With PBE+U, we obtain for TlPbCr$_{2}$F$_{9}$ (C2/c, No. 15) a magnetic moment of 0.00 μ_B/atom.
With DFT-PBE, we obtain for rutile-type manganese difluoride (using the FeF$_{2}$ cell parameters) a m$_{e}$* of 0.60 mₑ.
With PET-OMAD-S (machine-learned potential), we obtain for ordered In$_{0.5}$Ga$_{0.5}$Sb (P3m1, No. 156) (+3% uniaxial deformation along [1$\bar{1}$00]) an atomic volume of 32.0 Å³ per atom.
With DFT (LDA), we obtain for GaSb2P2As (P3m1) an atomic volume of 26.4 Å³ per atom.
With DFT-PBE, we obtain for TaSbO$_{5}$ (I4mm, No. 107) a lowest zone-centre optic mode frequency (negative when imaginary) of -148.0 cm⁻¹.
With DFT-PBE, we obtain for Sc$_{2}$AlN$_{3}$ (R3, No. 146) a c$_{13}$ of 121.6 GPa, a c$_{33}$ of 127.6 GPa, a c$_{44}$ of 120.9 GPa, a Poisson's ratio (Hill) of 0.316, a v$_{L}$ (polycrystal) of 7.987 km/s and an isotropic aggregate V$_{S}$ of 4.145 km/s.
With DFT-PBEsol, we obtain for InLiTe (Pnma) (on the lattice of NaLiTe) a DOS within ~0.4 eV of E$_{F}$ of 0.134 states/eV per atom.
With DFT-r2SCAN, we obtain for cubic BaFeO3 (Pm-3m) (no spin) an E − E$_{FM}$ (reference started ferromagnetic) of 1757 meV per Fe atom.
With MACE-MPA-0 (machine-learned potential), we obtain for Ti3NbB4 (Pm) a bulk modulus K of 228 GPa.
Calculations on Hf$_{4}$CrN$_{5}$ (I4/m, No. 87) (-2% equibiaxial strain in (001)) with DFT-PBEsol yield a DOS within ~0.2 eV of E$_{F}$ of 0.336 states/eV per atom, a spin polarization near E$_{F}$ of 2.87 %, a largest local spin magnetic moment μ$_{spin}$ of 1.875 Bohr magnetons and a mean biaxial stress (tension positive) of -15.83 GPa.
With HSE06@PBE, we obtain for ordered Hf$_{0.5}$Zr$_{0.5}$O$_{2}$ (P$\bar{4}$m2, No. 115) a calculated electronic band gap of 6.25 eV.
Calculations on CdPbSe2 (P4/mmm) with PW91 yield a DOS within ~0.2 eV of E$_{F}$ of 0.168 states/eV per atom.